Task: estimate the G0W0@ωB97X-D3(BJ)//ωB97X-D3(BJ) result for gaseous ZnCl2(PMe3) (name: dichloro(trimethylphosphine)zinc).
Answer: binding energy of the occupied level numbered 1 from the HOMO, degenerate sets counted once 9.7 eV